DFT results

PET-MAD-S 1.6 (machine-learned potential) run on famatinite (Cu3SbS4), biaxial ε_∥ = +2.4%, (100) plane finished: E_strain = 5.191 meV atom⁻¹, average in-plane normal stress (+ tensile, − compressive) = 1.785 GPa
r²SCAN run on CoIrRuNb in Pmmm, orthorhombic, pressure: 1.5 GPa finished: a-axis lattice constant = 3.757 Å, unit-cell edge length b = 3.786 Å, cell parameter along the c axis = 3.848 Å, theoretical density = 13.50 g cm⁻³, average nearest-neighbour interatomic distance = 2.667 Å, d_min(Ru–first shell) = 2.667 Å
r²SCAN run on MgY2F8 in C2/m (remark: without LO-TO splitting) finished: highest phonon wavenumber at q = 0 (without LO–TO splitting) = 606 cm^-1
AM05 run on SnMnIn in P4/nmm, tetragonal finished: E_form = 0.08 eV/atom
GGA-PBEsol run on AlCoTi in I4mm, tetragonal, ε_[001] = -0.5%, uniaxial finished: resistivity ρ at 300 K = 39.9 micro-ohm cm
HSE run on AlWTi in I4mm, tetragonal finished: V/N = 15.7 Å^3/atom
PBEsol+DMFT run on V3MoSe2Te6 in P3m1, on the lattice of W3MoSe2Te6 finished: largest paramagnetic-state d-shell local moment at long times = 0.748 Bohr magnetons, maximum equal-time d-shell moment = 2.001 Bohr magnetons, mass enhancement m*/m = 1.715
HISS run on VNbO5 in Pnma, orthorhombic finished: V/N = 16.1 Å^3/atom